Simulation summary

a-InGaZnO (In:Ga:Zn = 1:3:6), Ga atom (bonded to 4 O at 1.82 to 1.91 Å), pristine structure from quench run 6 by HSE06 on r2SCAN geometries (remark: such values missed their lab check; a learned potential made the glass) -> quadrupole coupling C_Q of ⁷¹Ga 19.1 MHz
monoclinic hafnium dioxide, Fe substituting for Hf by r2SCAN with HSE06 band edges (remark: this method missed its lab check on levels) -> zero phonon line (hole capture at charge -2) 3.69 eV, relaxation energy (hole capture at charge -2) 0.77 eV, mean phonon energy (hole capture at charge -2) 68 meV, lower bound on the Huang Rhys factor (hole capture at charge -2) 11.3, classical barrier to nonradiative capture (hole capture at charge -2) 2.77 eV, emission width at 300 K (hole capture at charge -2) 0.58 eV
first intermediate on the reaction path for Al–N cleavage by HF2⁻(aq) in AlN modeled as the Al(OH)2(H2O)-NHAl(OH)2(H2O) cluster, 3 further explicit waters, etchant at 1 mol/L, a path on which the metal first binds the new group; at this point: with the bond whole and a new group other than water on the metal by ωB97M-V/SMD//B3LYP-D4 -> Al-N Wiberg bond order (bond to the leaving group) 0.39, Al-F Wiberg bond order (new bond) 0.47
amorphous oxide of Ga and Zn in the atomic ratio 5:1, O atom (neighbours Ga at 1.88 Å (which has 4 O), Ga at 1.90 Å (5 O), Ga at 1.91 Å (4 O); 2.16 Å from the defect) at an O vacancy (charge +2; the missing O was bonded to 2 Ga and 1 Zn; nearest metals Ga at 2.1 Å, Ga at 2.5 Å, Zn at 2.6 Å, Ga at 2.9 Å and Ga at 3.3 Å) by LAK ΔSCF on r2SCAN geometries (remark: not checked against measurements; a learned potential made the glass; includes a lasting rearrangement of the glass; without the cell's charged background, about 0.2 eV higher per unit of positive charge) -> core-level O 1s binding-energy shift (relative to its element's mean in the defect-free film) 0.91 eV
amorphous oxide of In and Zn in the atomic ratio 1:5, Zn atom (bonded to 4 O at 1.98 to 2.07 Å), pristine structure from quench run 6 by r2SCAN (remark: such values missed their lab check; a learned potential made the glass) -> quadrupole coupling C_Q of ⁶⁷Zn 19.8 MHz, field-gradient asymmetry η 0.36
cubic trinickel silicide (Pm-3m), In in solid solution, Δμ_i ≤ 0 and vacancy E_f ≥ 0 as the only bounds on the rich limits, no limits from other compounds by PBEsol on r2SCAN geometries (remark: not checked against measurements; a lower, disordered structure isn't counted; this route is in doubt) -> equilibrium activation energy of diffusion as an interstitial, from its most stable site (Ni-rich) 7.07 eV, equilibrium activation energy of diffusion as an interstitial, from its most stable site (Si-rich) 5.94 eV
fluorinated monoclinic ZrO2(-111) surface at a F coverage of 18.0 nm⁻², ligand transfer F* + In(CH3)3 → CH3* + InF(CH3)2, which hands CH3 to a top Zr atom (originally bonded to 5 F and 3 O), 1.33 nm^2 surface supercell by r2SCAN+rVV10 (remark: this method missed its lab check on barriers; a lower path may exist; the starting site has a lower form; the surface is metastable, as it has a lower form) -> activation barrier (from the adsorbed state) 0.42 eV, transition-state energy (relative to the separated reactants) -0.21 eV, reverse barrier (from the adsorbed products) 0.16 eV
the reaction HCHO* → HCO* + H* on Rh(111) precovered with 3.0 PF3 per nm², 1.01 nm² cell by rev-vdW-DF2 (remark: not checked against measurements) -> reaction energy (each species adsorbed separately) -0.50 eV